{"formula": "AlH2(iPr-amd) adsorbed on Al/Cu-terminated η2-CuAl(001) (axes b < c < a)", "case": "iPr-amd: N,N'-diisopropylacetamidinate", "xc": "detailed balance with unit sticking on optB88-vdW//rev-vdW-DF2", "remark": "the same calculation in rev-vdW-DF2 missed its lab check on binding energies", "log10(k_d/s⁻¹) for desorption at 200 °C": -3.2, "log10(k_d/s⁻¹) for desorption at 300 °C": 0.8, "log10(k_d/s⁻¹) for desorption at 400 °C": 3.5}
{"formula": "charge-compensated Sc-doped tetragonal Hf₀.₅Zr₀.₅O₂ (P42/nmc) with Sc on 12.5% of cation sites and vacancies on 3.12% of O sites", "case": "in-plane lattice fixed to the polar phase's (001) plane at 0% biaxial strain, most stable orientation of this phase, one Hf₁₄Zr₁₄Sc₄O₆₂ special quasirandom structure", "xc": "r2SCAN+rVV10", "remark": "this method missed its lab check", "relative energy with respect to the ferroelectric Pca2_1 film [meV per formula unit]": 12.4}
{"formula": "amorphous In-Ga-Zn oxide (In:Ga:Zn = 2:1:3)", "case": "Ga atom (bonded to 4 O; 3.26 Å from the defect) at an O vacancy holding one H (charge +1; as H on metal; the missing O was bonded to 1 Ga and 2 Zn; nearest metals Ga at 1.8 Å, Zn at 1.9 Å, Zn at 2.1 Å, Zn at 2.9 Å and Ga at 3.3 Å)", "xc": "r²SCAN", "remark": "such values missed their lab check; a learned potential made the glass", "nuclear quadrupole coupling constant C_Q of ⁷¹Ga [MHz]": 9.2, "quadrupolar asymmetry parameter η_Q": 0.26}
{"formula": "c-boron nitride", "case": "Mg_B–C_B pair, charge -1, spin 1/2, about C1 symmetry, nucleus: Mg with 4 N at 1.82 to 1.84 Å, part of the defect, 2.61 Å from the atom with the most spin", "xc": "HSE", "remark": "this charge is never the stable one", "²⁵Mg quadrupolar coupling constant C_Q [MHz]": -4.48, "electric field gradient asymmetry parameter": 0.20, "Voronoi spin population of the atom [electrons]": 0.005, "atomic s spin population ρ_s (PAW sphere) [electrons]": 0.001, "spin-up minus spin-down p occupation in the atom's PAW sphere [electrons]": 0.002, "d-orbital spin population in the atom's PAW sphere [electrons]": 0.001}
{"formula": "gaseous LaCp2(SiH3)", "case": "name: bis(cyclopentadienyl)(silyl)lanthanum", "xc": "ωB97M-V//ωB97X-D3(BJ)", "remark": "not checked against measurements", "vertical IE [eV]": 7.38, "first adiabatic ionization energy (cation relaxes to a rearranged structure) [eV]": 6.77, "EA_v [eV]": 0.51, "EA_ad [eV]": 0.68, "VDE (anion) [eV]": 0.65}
{"formula": "aluminum antimonide (AlSb)", "sg": "No. 216", "case": "point defect Si_Al, charge state -1, Si relaxed off-center, resembling an interstitial–vacancy pair", "xc": "PBEsol (partly with r2SCAN force constants) + T-matrix", "remark": "not checked against measurements; the defect's scattering is probably a little low; a charged defect's resonance can depend on the cell's size; from a small supercell, whose images affect the defect strongly", "lowest phonon scattering resonance frequency (sharp or broad) from phase-shift analysis [THz]": 1.2}
{"formula": "Si (Fd-3m) with Be on 1.56% of the Si sites (7.7×10²⁰ cm⁻³)", "case": "periodic array of neutral dopants, at the undoped r2SCAN lattice, no spin-orbit coupling", "xc": "HSE06 on r2SCAN geometries", "remark": "not checked against measurements", "energy shift upon doping of the lowest component of the split valence band maximum [eV]": -0.682, "spectral weight in the lowest-energy level arising from valence band edge splitting [%]": 9, "change in energy with doping of the next-to-lowest level arising from valence band edge splitting [eV]": 0.263, "spectral weight w of the second-lowest-lying state split from the VB edge [%]": 90}
{"formula": "O vacancy near the interface of HfO2/SiO2 on Si(001) (model 2)", "case": "interface 3 (2nd SiO₂/HfO₂) + 1.1 Å into a-HfO₂, site bonded to 2 Hf plus 1 Si", "xc": "HISS", "remark": "one site in one model; includes a wider rearrangement of the stack; not converged with the cell's size; a lower structure may be missing; the same calculation in HSE06 missed its lab check", "effective Hubbard correlation energy U of the defect at charge +1 [eV]": -1.90}
{"formula": "bixbyite indium(III) oxide", "case": "V_In–Zn_In pair, on In bonded to 6 O at 2.18 Å on average and In bonded to 6 O at 2.19 Å on average, magnetization 0 μB per cell at charge -2 and 1 μB per cell at charge -3, not the lowest-energy form at charge -2", "xc": "DD-r2SCAN", "remark": "one charge is never the lowest (negative U); a lower electronic state was found; the pair isn't bound at some charges; one vibration describes it poorly; such values missed their lab check", "dimensionless Huang–Rhys coupling constant S for the defect relaxing in charge state -2 from its charge -3 geometry": 46, "ħΩ (charge -2, -2/-3 configuration coordinate) [meV]": 59, "ħΩ (charge -3, -2/-3 configuration coordinate) [meV]": 33}
{"formula": "F-terminated m-ZrO₂(1̄11) (18.0 F nm⁻²)", "case": "ligand transfer F* + Si(CH3)3(NMe2) → NMe2* + SiF(CH3)3, which hands NMe2 to a top Zr atom (originally bonded to 5 F and 3 O), 1.33 nm² supercell", "xc": "HSE06-D3(BJ)//r2SCAN+rVV10", "remark": "r2SCAN+rVV10 missed its lab check on barriers; a lower path may exist; the starting site has a lower form; the surface is metastable, as it has a lower form", "activation barrier relative to the adsorbed state [eV]": 1.16, "transition-state energy vs. reactants at infinite separation [eV]": 0.48, "transition-state energy relative to the adsorbed products [eV]": 0.97, "max_(i<j) (E_j − E_i) along the reaction path, including desorption [eV]": 1.16}
{"formula": "ordered Hf₀.₅Zr₀.₅O₂", "sg": "No. 7", "case": "point defect Sb_Hf, spin magnetic moments of 1 and 0 μB in charge states -2 and -3, respectively, metastable in charge state -2", "xc": "HSE", "remark": "one charge is never the lowest (negative U); the same atoms are lower as another defect", "mass-weighted atomic displacement between the relaxed -2 and -3 charge states [amu^½ Å]": 4.71, "largest single-atom relaxation between charge states -2 and -3 [Å]": 0.39}
{"formula": "Si₀.₅Ge₀.₅(100)-(2×1):H (one H per dimer atom)", "case": "etch step (*Ge)(*Si)GeH2 → the surface without it + GeH2(g) (GeH2 leaving; once the site has reacted with 1 H2), at the Ge that starts bonded to H at 1.53, H at 1.54, Si at 2.39 and Ge at 2.43 Å, whose 2.39 Å bond breaks, whose 2.43 Å bond breaks, 1.22 nm² cell", "xc": "r2SCAN+rVV10", "remark": "this method missed its lab check on desorption; one random arrangement of the alloy", "ΔE_rxn (to separated products) [eV]": 4.16}
{"formula": "α-cristobalite SiO₂(101) with a single-silanol density of 4.9 nm⁻²", "case": "band of the O-H stretch of weakly hydrogen-bonded OH bonded to Ru and Si (one mode per cell) at the reacting site after the step O-H* + Ru(EtCp)(dmpd) → O-Ru(dmpd)* + EtCpH (dmpd = 2,4-dimethylpentadienyl), 1.6 nm² surface cell", "xc": "GGA-PBEsol", "remark": "not checked against measurements; the product may have lower forms; rough, from few k-points", "IR intensity per cell summed over both in-plane directions [km/mol]": 720}
{"formula": "reaction TaI₅(g) + SiHCl₃(g) → Ta(SiCl₃)I₄(g) + HI(g)", "xc": "ωB97M-V//ωB97X-D3(BJ)", "remark": "not checked against measurements; an atom bridges the metal and another atom in the product", "molar reaction enthalpy Δ_rH at T = 298 K [kJ mol⁻¹]": 92.8, "Gibbs free energy of reaction at 100 °C and 1 bar [kJ mol⁻¹]": 100.7, "Gibbs free energy of reaction at 200 °C and 1 bar [kJ mol⁻¹]": 103.2, "Gibbs free energy of reaction at 300 °C and 1 bar [kJ mol⁻¹]": 105.7, "Gibbs free energy of reaction at 400 °C and 1 bar [kJ mol⁻¹]": 108.2}
{"formula": "hafnium carbide (HfC)", "sg": "No. 225", "case": "vacancy-mediated migration of Ag, replacing carbon, with a carbon-site vacancy as its partner", "xc": "r²SCAN", "remark": "not checked against measurements", "binding energy of the solute–vacancy pair (positive values mean binding) [eV]": 0.15}
{"formula": "initially clean amorphous InGaZnO₄ after adsorption of 7.7 HCl/nm²", "case": "1.16 nm² supercell", "xc": "r2SCAN+rVV10", "remark": "a rebuilt layer, which a real surface needn't reach; from a provisional projection; one patch of a glass that a learned potential made", "average ICOHP of uncleaved zinc–oxygen back bonds before the surface is modified (raised surface Zn with 3 added Cl attached) [eV]": -0.96, "mean ICOHP of unbroken Zn–O backbonds after surface modification (lifted surface Zn bound to 3 added Cl) [eV]": -1.63}
{"formula": "the gas-phase abstraction MoH2(EtCp)2 + CH3 → MoH(EtCp)2 + CH4", "xc": "ωB97X-D3(BJ)", "Mo–H interatomic distance for the bond that reacts in the first reactant [Å]": 1.67, "Mayer bond order in reactant 1 of the Mo–H bond involved in the reaction": 0.84, "q_Hirshfeld(Mo) in the first reactant [e]": 0.35}
{"formula": "Ti₆₀C₁₅N₂₅ in amorphous form", "case": "prepared by melt quenching, static atoms", "xc": "PBEsol + Kubo-Greenwood", "remark": "the same calculation in r2SCAN missed its lab check on glasses; some light atoms bonded to each other; not fully relaxed; a learned potential made the glass", "residual electrical resistivity [uOhm cm]": 218}
{"formula": "Ti(CH₃)Cl(a) → TiCl(a) + CH₃(a) on Al-terminated Al₃Ti(110) with 5.7 adsorbed Al(CH₃) per nm²", "case": "supercell area of 1.4 nm²", "xc": "r2SCAN+rVV10//rev-vdW-DF2", "remark": "the same calculation in rev-vdW-DF2 missed its lab check on clean surfaces' barriers; the layer has a lower arrangement that the search missed; the saddle has no imaginary mode on a rigid slab; the search may have missed a lower arrangement of the layer", "reaction barrier measured from the adsorbed reactant [eV]": 0.74, "coverage-induced shift of the transition-state energy from its clean-surface value, both relative to the gas phase [eV]": 0.00}
{"formula": "adsorbate-free β-Si₃N₄(101̄0)", "case": "surface Si atom (bonded to 3 N; 0.1 Å below the adsorbate-free surface's top heavy atom; one of 2 alike) beside reacted SiH4 (split into SiH3 (on N) and H (on Si)), θ = 0.76 nm⁻²", "xc": "r2SCAN on r2SCAN+rVV10 geometries", "remark": "other products may be lower", "ground-state Bader charge of Si [e]": 2.97, "Si Bader charge (core-hole state, incl. hole charge) [e]": 2.84, "highest minus lowest initial-state Si 2p3/2 core-level shift (CLS) among like atoms [eV]": 0.30}
{"formula": "IrO2", "sg": "P42/mnm", "case": "I trapped at a vacancy of Ir, I next to 6 O, including the vacancy's formation, I taken from HI with release of H2, removed Ir referred to the pure element", "xc": "r²SCAN", "remark": "not checked against measurements", "dissolution energy neglecting zero-point vibrations [eV]": 4.06, "heat of solution with zero-point correction [eV]": 4.09}
{"formula": "Sc(Me-amd)Cp2 adsorbed on Sc/Si-terminated ScSi(010) (axes c < a < b)", "case": "Me-amd: N,N'-dimethylacetamidinate", "xc": "r2SCAN+rVV10//rev-vdW-DF2", "remark": "the same calculation in rev-vdW-DF2 missed its lab check; an adsorbate's ring lies on the surface, and has nearly left its metal; some starts fell apart, so it may be short-lived", "surface binding energy of the adsorbate, E_b (negative if bound) [eV]": -2.67, "formation energy referenced to solid Sc and gas-phase CH₄, NH₃ and H₂ [eV]": 11.60}
{"formula": "the reaction AlH3(N(CH3)3)* → AlH2(N(CH3)3)* + H* on Mo(110) precovered with 3.6 N(CH3)2 per nm²", "case": "1.12 nm² cell", "xc": "optB88-vdW//rev-vdW-DF2", "remark": "the same calculation in rev-vdW-DF2 missed its lab check on clean surfaces' barriers; the layer rearranges into a higher form than its reference, and a lower one may exist", "energy of the activated complex relative to the reactant in the gas phase [eV]": -2.15, "coverage-induced shift of the transition-state energy from its clean-surface value, both relative to the gas phase [eV]": 1.18}
{"formula": "interstitial oxygen near the SiO₂/Si(111) heterointerface", "case": "z = 6.2 Å into a-SiO₂ (z = 0 at interface 1), nearest bonded atoms 2 Si at q = 0 and 2 Si at q = -2", "xc": "r²SCAN", "remark": "one site in one model; one charge is only metastable; includes a wider rearrangement of the stack; the defect moves or rebonds away from this site; not converged with the cell's size; its depth differs with its charge; the same calculation in HSE06 missed its lab check", "thermodynamic transition level ε(0/-2) relative to the Si valence band maximum [eV]": -0.05}